* ordered Hf0.5Ti0.5N (Pmmn, #59): MACE-MPA-0 (machine-learned potential) (remark: without LO-TO splitting) top zone-centre optical mode 521 1/cm
* InGaSe2 (P63mc), sheet, 1 layer: HSEsol calculated band gap Eg 2.44 eV
* W3GeSi5 (Fmm2), Al substituting for Si (next to 3 Ge, 2 Si and 5 W), 1 in 15: r²SCAN (remark: doubtful: it includes the strain energy of another functional's geometry) energy of substitution -0.07 eV
* TaMnSi4 (C2/m, #12): GGA-PBEsol total magnetic moment per atom 0.12 μB/atom
* ordered CdTe0.25Se0.75 (P-43m, #215): r²SCAN mean atomic volume 30.4 A^3/atom
* ordered Na0.5Li0.5NbO3 (R3, #146): r²SCAN calculated band gap Eg 3.60 eV
* MoPt2-type WPt2, Nb substitutional on W (Nb_W), substitution level 1/9: GGA-PBE (remark: doubtful: it includes the strain energy of another functional's geometry) energy of substitution -1.11 eV
* Bi5SbSeTe8 (Cm, #8), free-standing 2D crystal, 1 monolayer: PBE+D3(BJ) ionization energy 5.25 eV
* LaY (P-6m2, #187): GGA-PBEsol lattice parameter a 3.619 angstrom, c lattice constant 5.787 angstrom, crystal density 5.762 g/cm^3, average nearest-neighbour interatomic distance 3.569 angstrom, La–neighbour distance averaged over the 12 closest atoms 3.594 angstrom
* BeZnO2(110) slab (I-42d, #122), t_film = 4.5 Å: LDA electron affinity χ 3.86 eV
* calcite CaCO3 (R-3c), Al substituting for C, 25% Al: GGA-PBEsol lattice parameter a 5.121 angstrom, c lattice constant 16.73 angstrom, average distance from the impurity site to the 3 nearest atoms 1.707 angstrom, volumetric strain based on volume per atom 3.958 %
* Fe2Co2PtNi (P4mm, #99), neutral vacant Ni site (Va_Ni), 24-atom host supercell, chemical potentials taken from the elemental phases: GGA-PBE formation enthalpy 0.99 eV
* AlCu(11-20) slab (R-3m, #166), t_film = 4.1 Å: GGA-PBEsol average nearest-neighbour interatomic distance 2.548 angstrom, slab thickness between the outermost nuclei 2.874 angstrom, separation of the closest pair of atoms 2.499 angstrom
* pyrite-type ZnSe2(110) slab, t_film = 4.4 Å: GGA-PBEsol ionization energy 5.28 eV
* HfV3 (Cmmm, #65): GGA-PBE average DOS within approximately ±0.2 eV of the Fermi level 1.623 states/eV per atom
* HfTa3C4 (R-3m), neutral Hf-on-Ta antisite (site 1 of 2), 32-atom cell: GGA-PBE avg. 1NN radial relaxation around the defect (+ outward, − inward) 0.033 angstrom, maximum displacement of a host atom from its unrelaxed position 0.035 angstrom
* ordered In0.5Ga0.5As0.5Sb0.5 (R3m, #160): RPBE average DOS within approximately ±0.2 eV of the Fermi level 0.073 states/eV per atom
* GeSc2Se2Te2(100) slab (Imm2, #44), t_film = 14.0 Å: GGA-PBE (remark: doubtful: it includes the strain energy of another functional's geometry) specific surface energy 0.16 J/m^2
* α-WB (I41/amd, #141): r2SCAN+SOC average DOS within approximately ±0.4 eV of the Fermi level 0.280 states/eV per atom
* SbVSe4, sheet: GGA-PBEsol lattice parameter a 3.525 angstrom, unit-cell edge length b 6.635 angstrom, average nearest-neighbour interatomic distance 2.516 angstrom, out-of-plane distance between the outermost atoms 3.083 angstrom, Se–neighbour distance averaged over the 3 closest atoms 2.610 angstrom
* WMoSe4 (Pmma), sheet, 2 layers: HSE06@PBE electron affinity χ 3.55 eV
* ordered CuIn0.5Al0.5O2(10-10) slab (P-3m1, #164), t_film = 10.6 Å: LDA electron affinity χ 4.95 eV
* Ge2Si (Pm, #6): r²SCAN lattice parameter a 5.580 angstrom, unit-cell edge length b 3.954 angstrom, c lattice constant 11.84 angstrom
* NbSiC2 (P3m1, #156), P substitutional on C (P_C) (site 2 of 6), substitution level 1/18: GGA-PBEsol lattice parameter a 3.200 angstrom, c lattice constant 16.78 angstrom, average distance from the impurity site to the 4 nearest atoms 2.369 angstrom, volumetric strain based on volume per atom 2.108 %
* ordered AlAs0.75Sb0.25 (P3m1, #156), neutral vacant Al site (Va_Al) (site 1 of 4), periodic cell with 32 atoms: GGA-PBE largest local magnetic moment (spin contribution) 0.161 μB
* α-SnO, free-standing 2D crystal, 1 monolayer: PBE+D3(BJ) ionization energy 5.41 eV; vs lab value: SnO (P4/nmm): ionisation energy 4.65 eV (film, p-type, measured in air, photoelectron spectroscopy in air)
* Co3Ir (Imm2, #44): GGA-PBE average DOS within approximately ±0.4 eV of the Fermi level 1.134 states/eV per atom, spin polarisation of the electronic states near the Fermi level -25.56 %, largest local magnetic moment (spin contribution) 1.697 μB, intraband plasma frequency ωp (isotropic average) 4.928 eV, (ρλ)_avg over directions 7.710 10⁻¹⁶ Ω m², mixing enthalpy (reference states: Co and Ir, both in space group P63/mmc) -14.76 meV/atom
* ordered Hf0.5Zr0.5SiSe (P4mm, #99): r2SCAN+rVV10 maximum zone-centre vibrational frequency of the computational cell 396.9 1/cm
* CoMnP2 (Pmn21, #31): PET-OMat-S (machine-learned potential) arithmetic mean of the Voigt and Reuss shear moduli 106.5 GPa, Hill Young's modulus EH 264.8 GPa, ν (Hill average) 0.244, polycrystalline longitudinal sound velocity 7.048 km s⁻¹, polycrystalline transverse sound velocity 4.103 km s⁻¹, ΘD (elastic) 599.7 K
* CdHgBe2S4 (P3m1), (11-20) surface, 9.3 Å film: PBE+D3(BJ) electron affinity χ 3.62 eV
* rhombohedral Al4C3(10-11) slab, t_film = 11.5 Å: GGA-PBE calculated Eg (direct) 1.631 eV
* Pb4SnS2Se3 (R-3m): GGA-PBE mean atomic volume 28.3 A^3/atom